Simulation summary

Within EAM (force field), a hcp Al(10-10) slab (film 12.3 angstroms in thickness) is found to have a surface energy of 0.93 J m-2. As measured, Al (Fm-3m) has a mean surface energy of 1.14 J/m² (in ultra high vacuum or helium).

Within revPBE+D3(BJ), a Te$_2$GeO$_6$(010) slab in P2$_1$/c, no. 14 (film 13.8 angstroms in thickness) (remark: doubtful: it includes the strain energy of another functional's geometry) is found to have a surface energy of 0.98 J m-2.